First-principles data

With WC, we obtain for rhombohedral Hf₄N₅V (R3̄m) a density of states within about 0.2 eV of the Fermi level of 0.413 states/eV per atom.